Simulation summary

| crystal | case | method | ΔrS(298 K, 1 bar) [J/(mol K)] | ZPE contribution to the enthalpy of reaction [kJ/mol] |
|---|---|---|---|---|
| gas-phase reaction Ti(N(CH3)2)4 + Si(NH2)4 → Ti(N(CH3)2)3(NH2) + Si(NH2)3(N(CH3)2) | second reactant: a molecular model of an amino group; surface modeled: silicon nitride | ωB97X-D3(BJ) | 28.8 | -1.5 |
| gas-phase ligand-exchange reaction TaH2(CH3)Cl2 + AlH3 → TaH3Cl2 + AlH2(CH3) | - | ωB97X-D3(BJ) | 25.8 | 2.0 |
| gas-phase reaction Ir(NH2)F5 + NH3 → Ir(NH2)2F4 + HF | - | ωB97X-D3(BJ) | -12.4 | -5.6 |
| gas-phase ligand-exchange reaction Sn(CH3)Cl3 + Al(CH3)3 → Sn(CH3)2Cl2 + Al(CH3)2Cl | - | ωB97X-D3(BJ) | 8.8 | 4.1 |